DFT results

* SnZnI4Br2, free-standing 2D crystal: PBE (remark: doubtful: it includes the strain energy of another functional's geometry) enthalpy of mixing from the two-dimensional end members ZnSnBr6 and ZnSnI6 of the same structure type 3.427 meV per atom